DFT results

Calculations on a Ga atom (bonded to 4 O; 3.99 Å from the defect) at an O vacancy (charge 0; the missing O was bonded to 2 In and 2 Zn; nearest metals Zn at 1.7 Å, In at 1.9 Å, In at 2.1 Å, Zn at 2.6 Å and Zn at 3.2 Å) in a-InGaZnO₄ (cooling rate 270 K/ps) with r2SCAN meta-GGA (remark: such values missed their lab check; a learned potential made the glass) yield a quadrupole coupling C_Q of ⁷¹Ga of 14.1 MHz and a field-gradient asymmetry η of 0.45.